compound; symmetry; theory; remark; energy of mixing from SrGe2P2 and BaGe2P2 in the R-3m structure [meV/atom]
BaSrGe4P4; P2/m; r2SCAN; doubtful: it includes the strain energy of another functional's geometry; 3.037